First-principles data

| Formula | Space group | System | Method | Remark | Result |
|---|---|---|---|---|---|
| Cs2TlCrF6 | Fm-3m | - | LDA+U | - | Poisson's ratio (Hill) 0.343; polycrystalline P-wave velocity 3.583 km s⁻¹; isotropic aggregate V_S 1.751 km s⁻¹; Debye temperature from elastic wave velocities 224.2 K |
| La8P3NS3 | R-3m | +2% (10-10) biaxial strain, out-of-plane dimension fixed | PET-OMat-S (machine-learned potential) | - | energy relative to the unstrained structure 10.94 meV atom⁻¹; average in-plane normal stress (+ tensile, − compressive) 3.011 GPa |
| Ba3ScMn2O9 | P-3m1 | - | PBEsol | not the ground state | DOS within ~0.4 eV of E_F 0.415 states/eV per atom; near-E_F spin polarization 80.52 %; max. atomic spin moment m_s 2.022 Bohr magnetons |
| Cu2TiSe2Te | Imm2 | - | PBEsol | doubtful: the gap is so narrow that the bands may be inverted | directionally averaged hole effective mass (harmonic mean) 0.531 m0 |
| Li2SnTe3 | Cm | ordered variant in Cm | HSE06 | - | formation enthalpy -0.59 eV/atom |
| LiMnZrS4 | Imma | - | PBEsol | - | average volume per atom 19.1 Å^3/atom |
| ZnCN2 | R-3m | - | HSE06 | - | theoretical minimum vertical band gap 4.749 eV |
| YZn2Sn2 | P4/nmm | - | HSE06 | - | formation enthalpy -0.22 eV/atom |
| NbCo6Ti5 | Cmmm | P = 4 GPa | PBEsol | - | magnetic moment 0.36 Bohr magnetons per atom |
| MnAl2 | P4/mmm | - | r²SCAN | doubtful | elastic stiffness constant C44 66.67 GPa; Poisson's ratio (Hill) 0.187; polycrystalline P-wave velocity 7.072 km s⁻¹; isotropic aggregate V_S 4.389 km s⁻¹; Debye temperature from elastic wave velocities 568.5 K |
| Ta8Nb3 | C2/m | - | WC | - | theoretical energy band gap 0.00 eV |
| Y2MgAl | P4/mmm | - | HSE06 | - | DOS within ~0.2 eV of E_F 0.355 states/eV per atom; average Fermi velocity 5.358 10⁵ m/s |